According to binary-encounter-Bethe (BEB) theory on Hartree-Fock orbitals with an ωB97M-V threshold, gaseous Si(OMe)2 (name: dimethoxosilicon) (remark: not checked against measurements) has a peak electron-impact total ionization cross section (TICS) of 11.3 Å² and an electron energy at which the ionization cross section peaks of 80 eV.

According to binary-encounter-Bethe (BEB) theory on Hartree-Fock orbitals with an ωB97M-V threshold, gaseous Rh(EtCp)(C2H4)2 (name: (ethylcyclopentadienyl)bis(ethylene)rhodium) (remark: not checked against measurements; Hartree-Fock's electronic state may differ from DFT's) has a peak electron-impact total ionization cross section (TICS) of 31.8 Å² and an electron energy at which the ionization cross section peaks of 75 eV.

At the binary-encounter-Bethe (BEB) theory on Hartree-Fock orbitals with an ωB97M-V threshold level, gaseous Mo(iPrCp)2 (name: bis(isopropylcyclopentadienyl)molybdenum) (remark: not checked against measurements; Hartree-Fock's electronic state may differ from DFT's) shows a peak electron-impact total ionization cross section (TICS) of 42.8 Å² and an electron energy at which the ionization cross section peaks of 73 eV.

According to binary-encounter-Bethe (BEB) theory on Hartree-Fock orbitals with an ωB97M-V threshold, gaseous BiMe (name: methylbismuth) (remark: not checked against measurements) has a peak electron-impact total ionization cross section (TICS) of 8.90 Å² and an electron energy at which the ionization cross section peaks of 52 eV.

At the binary-encounter-Bethe (BEB) theory on Hartree-Fock orbitals with an ωB97M-V threshold level, gaseous CH2=NH (name: methanimine) shows a peak electron-impact total ionization cross section (TICS) of 4.69 Å².

According to binary-encounter-Bethe (BEB) theory on Hartree-Fock orbitals with an ωB97M-V threshold, gaseous SnFBr2 (name: dibromofluorotin) (remark: not checked against measurements) has a peak electron-impact total ionization cross section (TICS) of 11.6 Å² and an electron energy at which the ionization cross section peaks of 68 eV.

At the binary-encounter-Bethe (BEB) theory on Hartree-Fock orbitals with an ωB97M-V threshold level, gaseous OsO2 (name: osmium dioxide) (remark: not checked against measurements; Hartree-Fock's electronic state may differ from DFT's) shows a peak electron-impact total ionization cross section (TICS) of 6.95 Å² and an electron energy at which the ionization cross section peaks of 92 eV.

At the binary-encounter-Bethe (BEB) theory on Hartree-Fock orbitals with an ωB97M-V threshold level, gaseous P(NMe2)3 (name: tris(dimethylamino)phosphine) (remark: not checked against measurements) shows a peak electron-impact total ionization cross section (TICS) of 26.4 Å² and an electron energy at which the ionization cross section peaks of 75 eV.

According to binary-encounter-Bethe (BEB) theory on Hartree-Fock orbitals with an ωB97M-V threshold, gaseous H2O (name: water) has a peak electron-impact total ionization cross section (TICS) of 2.36 Å².

At the binary-encounter-Bethe (BEB) theory on Hartree-Fock orbitals with an ωB97M-V threshold level, gaseous SbHCl (name: chlorohydridoantimony) (remark: not checked against measurements) shows a peak electron-impact total ionization cross section (TICS) of 8.34 Å² and an electron energy at which the ionization cross section peaks of 58 eV.

According to binary-encounter-Bethe (BEB) theory on Hartree-Fock orbitals with an ωB97M-V threshold, gaseous NbF4Cl (name: chlorotetrafluoroniobium) (remark: not checked against measurements; Hartree-Fock's electronic state may differ from DFT's) has a peak electron-impact total ionization cross section (TICS) of 9.35 Å² and an electron energy at which the ionization cross section peaks of 108 eV.

According to binary-encounter-Bethe (BEB) theory on Hartree-Fock orbitals with an ωB97M-V threshold, gaseous Te(NCO)2 (name: bis(isocyanato)tellurium) (remark: not checked against measurements) has a peak electron-impact total ionization cross section (TICS) of 12.0 Å² and an electron energy at which the ionization cross section peaks of 83 eV.

At the binary-encounter-Bethe (BEB) theory on Hartree-Fock orbitals with an ωB97M-V threshold level, gaseous CoOF2 (name: difluorooxocobalt) (remark: not checked against measurements; its ionization threshold is unsure; Hartree-Fock's electronic state may differ from DFT's) shows a peak electron-impact total ionization cross section (TICS) of 5.59 Å² and an electron energy at which the ionization cross section peaks of 127 eV.

According to binary-encounter-Bethe (BEB) theory on Hartree-Fock orbitals with an ωB97M-V threshold, gaseous Co(SiH3)(CO)2 (name: dicarbonyl(silyl)cobalt) (remark: not checked against measurements; its ionization threshold is unsure; Hartree-Fock's electronic state may differ from DFT's; a ground state's spin is unsure) has a peak electron-impact total ionization cross section (TICS) of 12.1 Å² and an electron energy at which the ionization cross section peaks of 82 eV.

At the binary-encounter-Bethe (BEB) theory on Hartree-Fock orbitals with an ωB97M-V threshold level, gaseous GeCl2I (name: dichloroiodogermyl radical) (remark: not checked against measurements) shows a peak electron-impact total ionization cross section (TICS) of 14.0 Å² and an electron energy at which the ionization cross section peaks of 62 eV.

At the binary-encounter-Bethe (BEB) theory on Hartree-Fock orbitals with an ωB97M-V threshold level, gaseous RhCp(CO)(OH2) (name: aqua(carbonyl)(cyclopentadienyl)rhodium) (remark: not checked against measurements; Hartree-Fock's electronic state may differ from DFT's) shows a peak electron-impact total ionization cross section (TICS) of 21.8 Å² and an electron energy at which the ionization cross section peaks of 80 eV.

According to binary-encounter-Bethe (BEB) theory on Hartree-Fock orbitals with an ωB97M-V threshold, gaseous AsO(OH)2 (name: dihydroxooxoarsenic) (remark: not checked against measurements; its ionization threshold is unsure) has a peak electron-impact total ionization cross section (TICS) of 7.41 Å² and an electron energy at which the ionization cross section peaks of 92 eV.

At the binary-encounter-Bethe (BEB) theory on Hartree-Fock orbitals with an ωB97M-V threshold level, gaseous AsCl2(NCO) (name: dichloro(isocyanato)arsine) (remark: not checked against measurements) shows a peak electron-impact total ionization cross section (TICS) of 12.8 Å² and an electron energy at which the ionization cross section peaks of 78 eV.

According to binary-encounter-Bethe (BEB) theory on Hartree-Fock orbitals with an ωB97M-V threshold, gaseous HfBr(NMe2) (name: bromo(dimethylamido)hafnium) (remark: not checked against measurements; Hartree-Fock's electronic state may differ from DFT's; the spin-orbit correction may lower a closed shell slightly too much) has a peak electron-impact total ionization cross section (TICS) of 16.7 Å² and an electron energy at which the ionization cross section peaks of 65 eV.

According to binary-encounter-Bethe (BEB) theory on Hartree-Fock orbitals with an ωB97M-V threshold, gaseous InCl3(NMe3) (name: trichloro(trimethylamine)indium) (remark: not checked against measurements) has a peak electron-impact total ionization cross section (TICS) of 22.6 Å² and an electron energy at which the ionization cross section peaks of 76 eV.

At the binary-encounter-Bethe (BEB) theory on Hartree-Fock orbitals with an ωB97M-V threshold level, gaseous Ag(Me-amd) (name: (N,N'-dimethylacetamidinato)silver) (remark: not checked against measurements; Hartree-Fock's electronic state may differ from DFT's) shows a peak electron-impact total ionization cross section (TICS) of 20.4 Å² and an electron energy at which the ionization cross section peaks of 78 eV.

At the binary-encounter-Bethe (BEB) theory on Hartree-Fock orbitals with an ωB97M-V threshold level, gaseous CuCp(N2) (name: (cyclopentadienyl)(dinitrogen)copper) (remark: not checked against measurements; Hartree-Fock's electronic state may differ from DFT's) shows a peak electron-impact total ionization cross section (TICS) of 15.6 Å² and an electron energy at which the ionization cross section peaks of 88 eV.

At the binary-encounter-Bethe (BEB) theory on Hartree-Fock orbitals with an ωB97M-V threshold level, gaseous RhBr(CO)3 (name: bromotricarbonylrhodium) (remark: not checked against measurements; Hartree-Fock's electronic state may differ from DFT's) shows a peak electron-impact total ionization cross section (TICS) of 16.1 Å² and an electron energy at which the ionization cross section peaks of 84 eV.

At the binary-encounter-Bethe (BEB) theory on Hartree-Fock orbitals with an ωB97M-V threshold level, gaseous In(C5Me5)Me2 (name: dimethyl(pentamethylcyclopentadienyl)indium) (remark: not checked against measurements) shows a peak electron-impact total ionization cross section (TICS) of 34.8 Å² and an electron energy at which the ionization cross section peaks of 73 eV.